Simulation summary

Task: estimate the RPBE//r2SCAN+rVV10 result for the reaction HCl(g) → HCl(surface, split or whole) on GaN(0001) (0.75 ML NH2 and 0.25 ML NH3 filling the Ga top sites) + 3.8 HCl adsorbed per nm² (1.05 nm² cell) (remark: not checked against measurements; a rebuilt layer, which a real surface needn't reach; the polar slab has an unscreened field).
Answer: mean differential reaction energy over the range from zero to this coverage -1.06 eV and average reaction energy from 1.9 per nm² to this coverage -0.97 eV

Task: estimate the r2SCAN on HSE06 geometries result for Al_Y in cubic yttrium oxide in Ia-3, No. 206 (charge +1, spin 1/2, on the Y site with 6 O at a mean 2.28 Å, about C1 symmetry, nucleus: O with 1 Al at 1.87 Å and 3 Y at 2.39 to 2.57 Å, 2.77 Å from the atom with the most spin).
Answer: oxygen-17 quadrupole coupling constant (QCC) -2.14 MHz and Voronoi atomic spin population ρ 0.112 electrons

Task: estimate the HSE06 hybrid DFT result for S_O-Li_i in quartz (silica) in P3_221, No. 154 (net spin 0 μB at charge +1 and 1 μB at charge 0) (remark: a lower electronic state was found; one charge is never the lowest (negative U); the pair isn't bound at some charges; such energies were too low in their lab check).
Answer: vertical electron photoionization energy of the defect in charge state 0 5.67 eV and classical (Franck-Condon) emission energy for radiative hole capture at charge 0 2.16 eV

Q: What does ωB97M-V/SMD//B3LYP-D4 with no outer waters and a literature proton hydration energy give for aqueous [TiCl(OH)(H2O)4]²⁺ + e⁻ = [TiCl(OH)(H2O)4]⁺ (remark: this method missed its lab check; the method's mean absolute error on like measurements is 0.49 V)?
A: The standard half-cell reduction potential versus SHE is 1.06 V.

Task: estimate the LAK on r2SCAN geometries result for an H atom (neighbours Zn at 1.67 Å (which has 3 O), In at 2.14 Å (5 O); nearest O at 2.39 and 2.71 Å) at an O vacancy with one H 2.0 Å away (charge 0; as H on metal; the missing O was bonded to 3 In and 1 Zn; the metals nearest to the vacant site are In at 1.9 Å, Ga at 1.9 Å, In at 2.5 Å, In at 3.0 Å and Zn at 3.0 Å) in a-InGaZnO (In:Ga:Zn = 4:1:1) (remark: not checked against measurements; a learned potential made the glass; the structure isn't a minimum in HSE06; it may ionize in a larger cell; this form is never the stable one in HSE06).
Answer: ¹H isotropic hyperfine coupling constant 89 MHz, A_min(¹H) (hyperfine principal value of smallest magnitude) 86.0 MHz, intermediate-magnitude principal value of the ¹H hyperfine tensor 87.0 MHz and largest-magnitude principal value of the ¹H hyperfine tensor 94.0 MHz

Q: What does PBE0-D3(BJ)/SMD//B3LYP-D4 give for the oxidative attack of aqueous HO2⁻ on the Si–Ge bond of the Si(GeH3)(OH)F–GeH3 cluster model of SiGe (3 further explicit waters, etchant at 1 mol/L, multistep oxidation) (remark: this method missed its lab check; the change with temperature is unreliable; ωB97M-V's barriers for Ge and SiGe are far above those from measured etch rates)?
A: The log10 of the per-bond transition state theory rate in s⁻¹ at 80 °C in 1 M etchant is 6.1.

Q: What does transition-state theory on RPBE with r2SCAN+rVV10's prefactor give for an isolated Co adatom on Cu(111) covered with 0.25 ML of I (remark: not checked against measurements; the search for paths was incomplete; the added element's arrangement is assumed)?
A: The hopping rate per path in the easiest direction at 25 °C is 2.3e+10 s⁻¹ and the hopping rate per path in the easiest direction at 100 °C is 6.2e+10 s⁻¹.

Q: What does r2SCAN+rVV10 with HSE06 band edges give for Pt_i in AlSb (aluminum antimonide) in F-43m, No. 216 (in the growth that favours it most, with chemical potentials relative to the elements of -1.91 eV for Pt) (remark: a lower state may be missing; the defect may not keep this charge in a larger cell; not checked against measurements)?
A: The formation energy at the VBM for charge state +3 is 3.27 eV, the formation energy at the VBM for charge state +2 is 2.74 eV and the formation energy at the VBM for charge state +1 is 2.56 eV.

Task: estimate the RPBE result for in-plane migration of the substitutional Si plus Al-site vacancy pair along the Σ3 (112)[1-10] symmetric tilt boundary of IrAl with the CsCl structure (remark: not checked against measurements).
Answer: diffusion barrier along [1-10] 1.84 eV, diffusion barrier along [11-1] 2.47 eV, lowest-direction migration energy relative to bulk -0.48 eV and migration barrier in the easiest direction minus the bulk's, plus the segregation energy -0.39 eV

Task: estimate the r2SCAN molecular dynamics result for the recoil ejection of SiBr from the surface of hydrogen-terminated silicon (100)-(2×1) with singly capped dimer atoms and 3.4 × 10¹⁴ cm⁻² of bromine in place of hydrogen (kick along the outward normal to the group SiBr as a whole, which has 3 Si-Si bonds to the surface and whose Si lies 2.07 Å below the highest atom, 1.18 nm² cell at 0 K, one trajectory after a recoil of 19.03 eV).
Answer: normal kinetic energy of SiBr at 72.38 fs 9.63 eV, normal kinetic energy of SiBr at 84.34 fs 8.94 eV, normal kinetic energy of SiBr at 96.88 fs 8.45 eV, normal kinetic energy of SiBr at 109.93 fs 8.08 eV and normal kinetic energy of SiBr at 123.13 fs 7.91 eV

Q: What does r2SCAN meta-GGA give for a Zn atom (neighbours O at 1.90, 1.99 and 2.00 Å; H at 1.68 Å; nearest metal Zn at 2.56 Å; 1.68 Å from the defect) at interstitial H (charge -1; as H on metal; nearest metals Zn at 1.7 Å, Zn at 1.7 Å, Zn at 2.6 Å, Ga at 2.7 Å and Zn at 2.7 Å) in amorphous Ga-Zn oxide (Ga:Zn = 1:2) (remark: not checked against measurements; a learned potential made the glass; usually not the lowest form at this charge; without the cell's charged background, about 0.2 eV higher per unit of positive charge; with the core hole its sign may differ)?
A: The Zn 1s XPS binding energy shift (initial-state approximation) referenced to the mean of all Zn sites in the defect-free film is 0.30 eV and the initial-state Zn 1s core-level binding energy shift relative to the same atom in the defect-free structure is -0.14 eV.

Task: estimate the r2SCAN+rVV10 result for (0001) cleavage of HfS2 (hafnium disulfide) in P-3m1, No. 164 (1T polytype, cut between atomic planes 3.00 Å apart, with S outermost on both sides).
Answer: longitudinal elastic constant normal to the plane 38 GPa

Q: What does HISS give for P on Si's site with added H near the interface of nitrided SiO2 on the polar faces of 4H-SiC (5.8 Å into the 4H-SiC from interface 1, the Si face, (0001), of 4H-SiC against nitrided SiO2) (remark: one site in one model; the passivant doesn't stay bonded at the defect; not checked against measurements)?
A: The binding energy relative to an isolated H atom (positive if bound) with the Fermi level at the 4H-SiC valence band maximum is 1.51 eV.

Q: What does B3LYP-D4/C-PCM give for the sixth intermediate in the aqueous cleavage of the Si-N bond of Si(NH2)2(OH)-NHSiH3 (a cluster model of silicon nitride) by HF (2 further explicit waters, etchant at 1 mol/L, associative path; at this point: adduct)?
A: The distance between the central Si and the leaving N is 2.012 Å, the silicon–fluorine distance in the new bond is 1.744 Å and the bond angle between the newly attached and departing groups is 86 deg.

Q: What does RPBE on rescaled PBEsol geometries give for the solute Co on the (0001) surface of Ru in P63/mmc (unreconstructed, with the A step (close-packed, with a square microfacet), on the vicinal (01-19) surface with terraces 10.5 Å wide on average, between A and B steps in turn, one Co per 8.1 Å of step, with Co attached to the step as an adatom)?
A: The local magnetic moment on Co is 1.7 μB.

Task: estimate the PBE0-D3(BJ)/SMD//B3LYP-D4 result for the solution reaction NH3 + Ta(O)(OH)2(OTa(O)(OH)2) → Ta(O)(OH)2(NH2) + Ta(O)(OH)3 (solvent: water) (undissociated molecules at 1 mol/L in pure water, no explicit solvent) (remark: checked against only a few measurements).
Answer: free energy of reaction ΔG_r (T = 25 °C) 56.1 kJ/mol

Q: What does RPBE on r2SCAN geometries give for an Be atom occupying an Ru site in amorphous Ru50Zr50 (mean over sites) (remark: not checked against measurements; a learned potential made the glass; sites were chosen for an easy hop of the host's atom)?
A: The solute–vacancy binding energy for an adjacent Ru vacancy (positive = attraction) is -0.16 eV and the vacancy exchange barrier with a neighboring Ru vacancy is 1.28 eV.

Q: What does binary-encounter-Bethe (BEB) theory on G0W0 levels//ωB97X-D3(BJ) give for gaseous S3 (name: trisulfur) (remark: not checked against measurements)?
A: The peak position of the electron-impact ionization cross section is 60 eV.

Q: What does PBEsol ΔSCF on r2SCAN+rVV10 geometries give for a Si atom (bonded to 2 C and 2 Cl, and to O of the surface) of intact adsorbed SiMe2Cl2 on amorphous HfO2 with 6.7 OH per nm² (coverage 0.84 per nm²) (remark: not checked against measurements; one small patch, and a learned potential made the glass; at best metastable, as a reacted form is lower; a bond of the surface opens)?
A: The core-level Si 2p3/2 binding-energy shift (relative to Si bonded to 2 C and 2 Cl in gaseous SiMe2Cl2) is -1.75 eV.

Q: What does DD-PBE0 on HSE06 geometries give for F_O-v_O in theta-alumina (charge 0, spin 1/2, on the O site with 3 Al at a mean 1.83 Å and the O site with 3 Al at a mean 1.79 Å, about C1 symmetry, nucleus: Al with 2 O at 1.82 to 1.85 Å and 1 Al at 2.46 Å, with the most spin)?
A: The quadrupole coupling constant C_Q(²⁷Al) is 22.1 MHz and the Voronoi atomic spin population ρ is 0.271 electrons.

Task: estimate the r2SCAN with HSE06 band edges result for Cl_P in ordered Ga0.25Al0.75P in P-43m, No. 215 (an ordered alloy) (remark: a further charge may be stable).
Answer: maximum stable charge state, q_max 2 e and lower limit of the stable charge states 0.00 e

Q: What does r2SCAN meta-GGA give for an extra Mo atom in amorphous As2Se3 (charge +4, Fermi level at mid-gap, mean over cells' lowest sites) (remark: not checked against measurements; a learned potential made the glass; the guest binds to a flaw of the glass in some cells)?
A: The solution energy referenced to bulk Mo is 2.48 eV and the solution energy relative to a free molybdenum atom is -3.13 eV.

Task: estimate the DD-PBE0 result for Cl_O in amorphous In-Zn oxide (In:Zn = 1:5) (Fermi level at the conduction band minimum, against ½Cl2 and ½O2) (remark: a learned potential made the glass; not checked against measurements; some sites trap no further electrons).
Answer: standard deviation of the formation energy over sites, charge state +1 0.34 eV

Q: What does HSE06 on r2SCAN+rVV10 geometries give for (Li, Sc)-codoped w-ZnO with Li on 8.33% and Sc on 8.33% of cation sites (stress-free, one quasi-random Zn40Li4Sc4O48 cell, lowest unconstrained path found for polarization reversal in 48 formula units) (remark: not checked against measurements)?
A: The ferroelectric switching energy barrier is 64.2 meV per formula unit.